LAK on r2SCAN geometries gives an O atom (bonded to 3 Ga; 3.88 Å from the defect) at interstitial H (charge -1; as H on metal; nearest metals Ga at 1.6 Å, Ga at 2.0 Å, Ga at 2.9 Å, Ga at 3.0 Å and In at 3.1 Å) in amorphous oxide of In and Ga in the atomic ratio 1:2 (remark: such values missed their lab check; a learned potential made the glass; usually not the lowest form at this charge) a ¹⁷O NMR quadrupolar coupling parameter C_Q of 6.08 MHz.
r²SCAN gives an O atom (neighbours Ga at 1.91 Å (which has 4 O), Zn at 1.96 Å (3 O), Zn at 2.07 Å (4 O), Zn at 2.14 Å (4 O); 3.06 Å from the defect) at an O vacancy with one H 2.2 Å away (charge -1; as H on metal; the missing O was bonded to 1 Ga and 3 Zn; the metals nearest to the vacant site are Ga at 1.5 Å, Zn at 1.7 Å, Zn at 1.8 Å, Zn at 2.0 Å and Ga at 3.3 Å) in amorphous oxide of Ga and Zn in the atomic ratio 1:1 (remark: such values missed their lab check; a learned potential made the glass; metals trap two of the electrons) a ¹⁷O NMR quadrupolar coupling parameter C_Q of 1.74 MHz and a η (EFG) of 0.36.
HSE06 on r2SCAN geometries gives an O atom (bonded to 4 Zn at 1.94 to 2.09 Å) in amorphous oxide of Ga and Zn in the atomic ratio 1:5 (defect-free, quenched sample 6) (remark: such values missed their lab check; a learned potential made the glass) a ¹⁷O NMR quadrupolar coupling parameter C_Q of 1.84 MHz.
HSE06 on r2SCAN geometries predicts that an O atom (bonded to 1 In, 1 Ga and 1 Zn; 3.02 Å from the defect) at an O vacancy holding one H (charge -1; as H on metal; the missing O was bonded to 1 In, 1 Ga and 1 Zn; nearest metals Zn at 1.7 Å, In at 1.9 Å, Ga at 2.3 Å, Ga at 2.6 Å and Ga at 3.1 Å) in amorphous InGaZnO4 (remark: such values missed their lab check; a learned potential made the glass; it may ionize in a larger cell; metals trap two of the electrons, and in HSE06 such forms are almost never as stable as charge +1) has a ¹⁷O NMR quadrupolar coupling parameter C_Q of 5.39 MHz.
r²SCAN gives an O atom (neighbours In at 2.11 Å (which has 6 O), In at 2.13 Å (6 O), In at 2.20 Å (5 O), In at 2.35 Å (6 O); 2.3 Å from the defect) at an O vacancy (charge +2; the missing O was bonded to 4 In; nearest metals In at 2.1 Å, In at 2.3 Å, In at 2.6 Å, In at 2.7 Å and In at 3.3 Å) in amorphous In2O3 (remark: such values missed their lab check; a learned potential made the glass) a ¹⁷O NMR quadrupolar coupling parameter C_Q of 0.67 MHz and a η (EFG) of 0.46.
LAK on r2SCAN geometries predicts that an O atom (bonded to 3 Ga; 2.84 Å from the defect) at interstitial H (charge -1; as a hydroxyl; nearest metals Ga at 2.5 Å, Ga at 2.8 Å, Ga at 2.8 Å, Ga at 2.8 Å and Zn at 3.2 Å) in amorphous oxide of Ga and Zn in the atomic ratio 5:1 (remark: such values missed their lab check; a learned potential made the glass; metals trap two of the electrons) has a ¹⁷O NMR quadrupolar coupling parameter C_Q of 5.17 MHz.
r²SCAN gives an O atom (of a hydroxyl; neighbours Zn at 1.98 Å (which has 4 O), In at 2.15 Å (5 O), Zn at 2.20 Å (4 O); H at 1.004 Å; 1.0 Å from the defect) at interstitial H (charge +1; as a hydroxyl; nearest metals Zn at 2.5 Å, Zn at 2.5 Å, In at 2.6 Å, Zn at 2.9 Å and Zn at 2.9 Å) in amorphous In-Zn oxide (In:Zn = 1:1) (remark: such values missed their lab check; a learned potential made the glass) a ¹⁷O NMR quadrupolar coupling parameter C_Q of -4.15 MHz and a η (EFG) of 0.49.
r²SCAN predicts that an O atom (bonded to 1 In, 2 Ga and 1 Zn at 1.87 to 2.32 Å) in amorphous oxide with a metal composition of In:Ga:Zn = 2:3:1 (defect-free, quenched sample 3) (remark: such values missed their lab check; a learned potential made the glass) has a ¹⁷O NMR quadrupolar coupling parameter C_Q of 2.62 MHz and a η (EFG) of 0.61.